DFT results

Task: estimate the PBEsol on HSE06 geometries result for Be on Si's site in 4H-SiC (space group P63mc) (4H polytype, charge 0, spin 1, on the hexagonal site of Si, about Cs symmetry) (remark: such values missed their lab check; not corrected for spin contamination).
Answer: spin-spin contribution to the zero-field splitting D 1406 MHz and magnitude of the spin-spin contribution to the fine-structure parameter E 158 MHz

Task: estimate the BEEF-vdW on rev-vdW-DF2 geometries result for an ordered monolayer of the thiol C10H5F17S (R-SH → RS* + ½ H2, R = 1H,1H,2H,2H-perfluorodecyl) on bare θ-TaN(0001), ending in Ta (2.69 molecules per nm², 1 per cell) (remark: not checked against measurements; the uncoated surface has a lower, rebuilt form).
Answer: reaction energy per molecule relative to the uncoated surface and gas-phase molecules (negative = favorable) -3.35 eV

Task: estimate the r2SCAN meta-GGA result for Au diffusion along the coincidence interface of Rh(111) with O-terminated α-quartz SiO2(0001) (matched at 13:4 surface cells, rotated by 13.9°, SiO2 strained by -1.5% and -1.5%) (remark: this method missed its lab check; an idealized interface).
Answer: ΔE_seg (reference: most stable solute site in bulk Rh, negative = segregation favored) -0.87 eV

Q: What does HSE06 on r2SCAN geometries give for an O atom (neighbours Ga at 1.95 Å (which has 4 O), Zn at 2.02 Å (5 O), Zn at 2.11 Å (4 O), Zn at 2.24 Å (4 O); 1.94 Å from the defect) at an O vacancy holding one H (charge 0; as H on metal; the missing O was bonded to 1 Ga and 3 Zn; nearest metals Zn at 1.5 Å, Ga at 2.0 Å, Zn at 2.5 Å, Ga at 3.1 Å and Zn at 3.1 Å) in non-crystalline In–Ga–Zn oxide with [In]:[Ga]:[Zn] = 1:3:6 (remark: not checked against measurements; a learned potential made the glass; this form is never the stable one in HSE06)?
A: The Fermi contact coupling A_iso of ¹⁷O is -71.0 MHz, the smallest-magnitude principal component of the oxygen-17 hyperfine interaction is -47.0 MHz, the principal value of A(¹⁷O) with the second-largest magnitude is -48.0 MHz and the principal ¹⁷O hyperfine coupling constant of largest magnitude is -119 MHz.